Au₄Pd₄Li [I4/mmm, no. 139]; r2SCAN; shear modulus 41 GPa; Young's modulus 113 GPa
HfIn₇Ag₈Te₈Se₈ [C2, no. 5]; r2SCAN+rVV10; shear modulus 11 GPa; Young's modulus 31 GPa
Ta₃Y₂Ge₄ [Pnma, no. 62]; r2SCAN; shear modulus 94 GPa; Young's modulus 231 GPa
LiSi₂As₃ [Cc, no. 9]; r2SCAN+rVV10; shear modulus 33 GPa; Young's modulus 84 GPa
ZnBe₄Ru [F-43m, no. 216]; r2SCAN; shear modulus 78 GPa; Young's modulus 203 GPa
Al₅Co₆Ta [Cmmm, no. 65]; r2SCAN; shear modulus 118 GPa; Young's modulus 292 GPa
Ti₄YN₅ [R-3m, no. 166]; r2SCAN; shear modulus 178 GPa; Young's modulus 436 GPa
Cu₂SrSb₂ [P4/nmm, no. 129]; r2SCAN; shear modulus 23 GPa; Young's modulus 61 GPa
Be₅Te₃Se₂ [C2, no. 5]; r2SCAN; shear modulus 48 GPa; Young's modulus 115 GPa
Ca3SnSe4 [Pm-3m]; r2SCAN+rVV10; shear modulus 34 GPa; Young's modulus 84 GPa
TcAlGe [I4mm]; r2SCAN; shear modulus 150 GPa; Young's modulus 356 GPa
K₂SiSe₃ [P-1, no. 2]; r2SCAN+rVV10; shear modulus 9 GPa; Young's modulus 23 GPa
Fe₈CoZn₃O₁₆ [R3m, no. 160]; r2SCAN+U; shear modulus 74 GPa; Young's modulus 196 GPa
MnCu₄Te₄ [I-42m, no. 121]; r2SCAN; shear modulus 21 GPa; Young's modulus 56 GPa
high-temperature hexagonal barium aluminum oxide; r2SCAN; shear modulus 40 GPa; Young's modulus 105 GPa
PdAg₂F₅ [C2/c, no. 15]; r2SCAN; shear modulus 15 GPa; Young's modulus 41 GPa
Cr₁₁WSi₂₄ [F222, no. 22]; r2SCAN; shear modulus 174 GPa; Young's modulus 412 GPa
Ga₂Zr₅C₃ [R-3m, no. 166]; r2SCAN; shear modulus 104 GPa; Young's modulus 253 GPa
BaNi2Si [Pmmn]; r2SCAN; shear modulus 25 GPa; Young's modulus 66 GPa
Fe₃₁P [Fm-3m, no. 225]; r2SCAN; shear modulus 64 GPa; Young's modulus 171 GPa
TaZr₂C₂ [C2/m, no. 12]; r2SCAN; shear modulus 112 GPa; Young's modulus 281 GPa
luzonite-type Ga₃InP₄; r2SCAN; shear modulus 50 GPa; Young's modulus 124 GPa
Pb₂Cd₂As₃P [C2, no. 5]; r2SCAN+rVV10; shear modulus 22 GPa; Young's modulus 58 GPa
Sc2TaC3 [Immm]; r2SCAN; shear modulus 145 GPa; Young's modulus 355 GPa